Calculated properties

ωB97M-V//r2SCAN+rVV10 run on α-cristobalite SiO2(101) with 4.9 single silanols per nm², etch step (*O)SiF3 + HF(g) + NH3(g) → *OH + NH3(g) + SiF4(g) (HF breaking the last Si-O back bond, with NH3 as the proton's relay; once the site has reacted with 2 HF), 1.63 nm² cell (remark: r2SCAN+rVV10 missed its lab check on barriers; a higher saddle may lie on the way; a lower path may exist) finished: activation barrier relative to the adsorbed state = 0.89 eV, E_TS relative to the separated reactants = -0.81 eV, energy barrier of the back reaction from an intermediate = 0.54 eV, largest cumulative energy rise from any state to a later one on the reaction and desorption pathway = 1.60 eV
RPBE//r2SCAN+rVV10 run on β-Si3N4(0001) with 6.0 NH2 and 6.0 NH per nm², etch step (*N)ZrF3 + HF(g) → *NH + ZrF4(g) (HF breaking the last Zr-N back bond; once the site has reacted with 2 HF; Zr in place of the reacting Si atom; the site also has a dative bond to *NH2), 1.50 nm² cell (remark: r2SCAN+rVV10 missed its lab check on barriers) finished: activation barrier relative to the adsorbed reactants = 1.12 eV, max(E_later − E_earlier) over all pairs of states on the reaction pathway, desorption included = 1.12 eV
rev-vdW-DF2//r2SCAN+rVV10 run on (100) germanium with a 2×1 dimer reconstruction and every dimer atom singly H-terminated, etch step (*Ge)2(*GeH)Ge(OH) + H2O(g) → (*Ge)2Ge(OH)2 + *GeH2 (H2O breaking the Ge-Ge dimer bond), 1.28 nm² cell (remark: r2SCAN+rVV10 missed its lab check on barriers) finished: activation barrier relative to the adsorbed reactants = 1.13 eV, E_TS (relative to separated reactants) = 0.66 eV, reverse barrier height = 0.82 eV
HSE06-D3(BJ)//r2SCAN+rVV10 run on wurtzite-phase ZnO(10-10) carrying 3.0 terminal OH/nm², 3.0 bridging OH/nm² and 3.0 H2O/nm², reaction O-H* + ZnEt2 → O-ZnEt* + C2H6 (first ligand exchange), 1.34 nm² cell (remark: r2SCAN+rVV10 missed its lab check on barriers) finished: activation barrier relative to the adsorbed state = 0.55 eV, TS energy vs. separated reactants = -0.22 eV, reverse activation energy from the adsorbed products = 1.58 eV, max(E_j − E_i) over all states i and later states j of the reaction path, including the desorbed state = 0.55 eV